First-principles data

According to PBEsol on HSE06 geometries, Ta on Hf's site next to Y on Zr's site in HfZrO4 (Pc) (polar orthorhombic phase, Hf and Zr in alternate (001) planes, charge -1, spin 1/2, about C1 symmetry, nucleus: Zr with 7 O at 2.05 to 2.25 Å, 3.46 Å from the atom with the most spin) (remark: hardly checked against measurements for such a metal; the isotropic part lacks core polarization) has an axial ⁹¹Zr hyperfine coupling b (A∥ = a + 2b) of -0.66 MHz.

According to r²SCAN on HSE06 geometries, Sr_Zr in monoclinic ZrO2 (charge -1, spin 1/2, about C1 symmetry, nucleus: Zr with 7 O at 2.03 to 2.32 Å, 3.92 Å from the atom with the most spin) (remark: this charge is never the stable one; the isotropic part lacks core polarization; in a test radical the isotropic part was over 25% off the all-electron value) has an axial ⁹¹Zr hyperfine coupling b (A∥ = a + 2b) of -4.09 MHz.